{"compound": "Y2Pt2Ga", "space_group": "C2/c", "method": "r2SCAN", "bandgap calculated with spin–orbit coupling (SOC) [eV]": 0.00}
{"compound": "Na2Cu2PuTe4", "space_group": "C2/m", "method": "r²SCAN+rVV10", "bandgap calculated with spin–orbit coupling (SOC) [eV]": 0.00}
{"compound": "ordered KI0.375Br0.125Cl0.5", "space_group": "R-3m", "method": "HSE06", "bandgap calculated with spin–orbit coupling (SOC) [eV]": 4.72}
{"compound": "Li3Zn2PtO6", "space_group": "C2/m", "method": "r2SCAN", "bandgap calculated with spin–orbit coupling (SOC) [eV]": 0.00}